With r²SCAN, we obtain for the (10-10) surface of Hf5In (space group P-62m, no. 189) (14.1 Å thick) an electronic DOS in a window of about ±0.2 eV centered on the Fermi energy of 0.943 states/eV per atom.
With rigid-ion Morse (force field), we obtain for SnGeSiO6 (space group P312, no. 149) a polycrystalline shear modulus in the Voigt-Reuss-Hill approximation of 135.2 GPa, a Hill Young's modulus EH of 342.9 GPa, a C11 of 461.3 GPa, a C12 of 183.7 GPa, a C13 of 141.6 GPa and a C33 of 377.0 GPa.
With HSE12s, we obtain for YPd4Ga8 (space group C2/m, no. 12) an electronic DOS in a window of about ±0.4 eV centered on the Fermi energy of 0.260 states/eV per atom.
Calculations on the (010) surface of K2Ti2O5 (space group C2/m, no. 12) (7.5 Å thick) with vdW-DF3-opt1 yield a conduction band minimum below the vacuum level of 1.93 eV.